Computed values

Al₂NiPdTc₂Ti₂ (P4̄m2), superlattice, 2/2 stacking | DFT-HSE06 (remark: doubtful: the average over energy may be far from the value at the Fermi level itself, and can even change the other way) | DOS within ~0.4 eV of EF 0.103 states/eV per atom
Ta-Nb-Mn-Ni compound TaNbMn₂Ni₄ (P4/mmm), superlattice, 1/1 stacking | PET-OMat-S (machine-learned potential) | E_form -0.2 eV/atom
Ta-Ti compound TaTi (P4/mmm), superlattice, 3/3 stacking | WC | DOS within ~0.4 eV of EF 1.740 states/eV per atom
GeS₄Si (Pc), superlattice, 2/2 stacking | DFT-r2SCAN | average nearest-neighbor distance around Si (CN = 4) 2.135 Å | average nearest-neighbor distance around Ge (CN = 4) 2.227 Å
Co-Ni-Cu-Sn compound CoNiCuSn (Pm), superlattice, 2/2 stacking | SOGGA | magnetic moment 0.1 μB per atom
Tl-In-Sn-Bi compound TlInSn₂Bi₂ (Pm), superlattice, 1/1 stacking | DFT-PBEsol | average nearest-neighbor distance around In (CN = 12) 3.421 Å | average nearest-neighbor distance around Tl (CN = 12) 3.433 Å
Ba-Ir-Pt compound Ba₂Ir₃Pt (R3̄m) | DFT-PBEsol | E_form -0.2 eV/atom
BiNb₂O₈Sb (Cm), superlattice, 1/1 stacking | r²SCAN+rVV10 | median energy of optical transitions 6.149 eV
GeS₄Sn (I4̄), superlattice, 1/1 stacking | MACE-MPA-0 (machine-learned potential) | E_form -0.3 eV/atom
Co4Ag (R-3m) | DFT-r2SCAN | DOS within ~0.4 eV of EF 0.752 states/eV per atom | spin polarization near the Fermi level -66.44 % | largest local spin magnetic moment μ_spin 1.974 Bohr magnetons
Ag-In-Bi compound Ag₄InBi (F4̄3m) | DFT-HSE06 | computed energy band gap 0.0 eV
PdPtB (Pmn21), 1 + 1 superlattice | DFT-HSE06 | bulk elastic modulus 209 GPa
NaCuMnTe2 (P3m1) | BEEF-vdW | mh* (harmonic average over directions) 0.312 mₑ | largest local spin magnetic moment μ_spin 4.217 Bohr magnetons
BaSrTi2O6 (Pmm2), 2 + 2 superlattice | DFT-HSE06 (remark: doubtful: differences from other cells or methods may come from unequal k-meshes, smearings or other settings) | computed energy band gap 3.4 eV [lab value: Ba0.5Sr0.5TiO3 (alloy, Pm-3m): optical gap 3.96 eV (film)]
Cu2C2N2SeS (Pm), 3 + 3 superlattice | revTPSS (remark: doubtful: it includes the strain energy of another functional's geometry) | E_form 0.3 eV/atom
HfSeTe₃Ti (Pm) | r²SCAN+D3(BJ) | atomic volume 28 Å3/atom
Ca₂In₂S₅ (calcium indium sulfide), sheet, 2L, θ = 0°, S aligned over a deeper S atom | r²SCAN+rVV10 | computed energy band gap 1.1 eV
InNbO₄ (indium niobium oxide) (Cmcm) | MVS | me* 0.78 mₑ
Zn4Ga2MgAl (C2/m), 1 + 1 superlattice | MACE-MPA-0 (machine-learned potential) | atomic volume 17 Å3/atom
Au-Al-Sn compound AuAlSn (P4₂/mmc), superlattice, 1/1 stacking | SevenNet-l3i5 (machine-learned potential) | E_form -0.2 eV/atom
HfZrCdC (hafnium zirconium cadmium carbide) (C2/m), superlattice, 2/2 stacking | DFT-PBEsol | DOS within ~0.4 eV of EF 0.416 states/eV per atom
C49 TiSi2 (Cmcm) | DFT-HSE06 | DOS within ~0.4 eV of EF 0.210 states/eV per atom
PuGaSn (P6/mmm), 1 + 1 superlattice | r²SCAN-L | DOS within ~0.4 eV of EF 1.252 states/eV per atom | spin polarization near the Fermi level 61.89 % | largest local spin magnetic moment μ_spin 5.395 Bohr magnetons
KRbBr2F2 (Cmmm), 1 + 1 superlattice | DFT-HSE06 | average nearest-neighbor distance around K (CN = 5) 2.786 Å
NaPoSSe (I4̄m2), superlattice, 1/1 stacking | DFT-r2SCAN | E_form -0.6 eV/atom
Nb2IrPtSi2 (Pmc21), 1 + 1 superlattice | DFT-PBEsol | E_form -0.9 eV/atom
NbCoGe (niobium cobalt germanide) (Pnma) | DFT-PBEsol | DOS within ~0.4 eV of EF 0.612 states/eV per atom
Hf-V-Ru-Ni compound HfVRuNi (P4mm) | DFT-PBEsol | DOS within ~0.4 eV of EF 1.054 states/eV per atom
Ba-Ca-Mg-Cd compound Ba₂Ca₂Mg₃Cd (Cmm2), superlattice, 2/2 stacking | DFT-PBEsol | E_form -0.1 eV/atom
Mg-Ni-Pd-Al compound Mg₄NiPdAl₂ (P6̄m2), superlattice, 1/1 stacking | DFT-HSE06 | atomic volume 17 Å3/atom
ScAlTe₂ (scandium aluminum telluride) (P3̄m1), superlattice, 4/4 stacking | mBEEF | E_form -0.7 eV/atom
RbScSeS (Pm), 1 + 1 superlattice | DFT-PBEsol | me* 0.69 mₑ